H3O⁺-assisted In–As bond oxidation by H2O2 in aqueous solution for the In(OH)2(H2O)-AsH2 cluster model of InAs, multi-step oxidation pathway, 3 extra explicit waters, 1 mol L⁻¹ pre-associated etchant
functional: r2SCAN-D4/SMD//B3LYP-D4
remark: this method missed its lab check; the vibrations don't confirm a saddle; includes the metal's uptake of water; the metal may hold too few waters
G(TS4) − G(separated reactants) for In-As cleavage at 25 °C: -303.2 kJ/mol

a-In–Ga–Zn–O with cation ratio In:Ga:Zn = 1:2:1, O atom (bonded to 3 In and 1 Zn; 2.92 Å from the defect) at an O vacancy holding one H (charge -1; as H on metal; the missing O was bonded to 1 In, 2 Ga and 1 Zn; nearest metals Ga at 1.8 Å, In at 2.0 Å, In at 2.2 Å, Zn at 2.5 Å and In at 3.2 Å)
functional: HSE06 on r2SCAN geometries
remark: such values missed their lab check; a learned potential made the glass; the structure isn't a minimum in HSE06; metals trap two of the electrons, and in HSE06 such forms are almost never as stable as charge +1
NQCC C_Q for ¹⁷O: -3.73 MHz

In2O3 (Ia-3) with Cl on 4.17% of the O sites (1.9×10²¹ cm⁻³), periodic array of neutral dopants, at the undoped r2SCAN lattice, no spin-orbit coupling
functional: LAK on r2SCAN geometries
remark: not checked against measurements
folding-corrected band slope dE/dk at the Fermi surface relative to the undoped band's: 0.99
Bloch character of the unfolded band at the Fermi energy: 96 %
relative Cl weight in the band's Fermi-surface states: 1.8 %
wavefunction weight of the undoped band on the replaced atom at k_F: 1.9 %

reaction of the HF2⁻ ion with Ge(SiH3)(OH)2-H (a cluster model of SiGe) in water that breaks the Ge-H bond, 1 M etchant, 3 more waters treated explicitly, associative channel
functional: ωB97M-V/SMD//B3LYP-D4
remark: this method missed its lab check; the change with temperature is unreliable; ωB97M-V's barriers for Ge and SiGe are far above those from measured etch rates
ΔG‡ at 80 °C (maximum rise in G from the reactants or any prior minimum): 118.4 kJ/mol
log10 of the Eyring rate constant per bond (s⁻¹) at 80 °C and 1 M etchant: -4.6

c-Si, Au(Si)-Sn(Si) pair, charge -1, atom: Au with 3 Si at 2.36 Å and 1 Sn at 2.64 Å, part of the defect
functional: r2SCAN ΔSCF
remark: such values missed their lab check, which had only other elements; the reference defect: the ground state's spin is unsure; one k-point can split like atoms by about 0.3 eV; the frozen core may make Au's shifts too large; less sure, as charge may have moved towards the hole
Au 4f BE shift referenced to the gold-on-silicon defect with charge -1: -0.17 eV
final-state component of the Au 4f CLS (vs. Au_Si with q = -1): 0.05 eV

H-transfer step from adsorbed CH3CH2OH to the Ru(0001) surface, CH3CH2OH* → CH3CH2O* + H*
functional: rev-vdW-DF2
remark: this method missed its lab check
activation barrier relative to the adsorbed reactant: 0.72 eV
E_TS − E(gas-phase reactant): -0.12 eV

A15 Mo3Pt in Pm-3n, r2SCAN structure
functional: r2SCAN + Boltzmann transport with a constant mean free path
remark: this method missed its lab check; the lattice has imaginary phonons at 295 K in one or more functionals; the bands' parts of the mean Hall coefficient nearly cancel, so unequal scattering could change even its sign
ordinary R_H (295 K, B → 0): -0.456 ×10⁻¹⁰ m³/C

θ-CuAl2(110)/Cl (3.3 nm⁻²)/θ-CuAl2(110) junction with Al termination below and Al2 termination above, stacking from bottom to top, close-packed rows parallel
functional: LAK + Landauer transport
remark: the same calculation in r2SCAN missed its lab check on sharp joins of pure metals; an idealized interface; may not be converged; a lower structure may exist
specific resistance: 1.48 fΩ m²
mean electron reflection probability: 56.6 %
conductance per area from the Landauer formula: 0.3818 ×10¹⁵ S/m²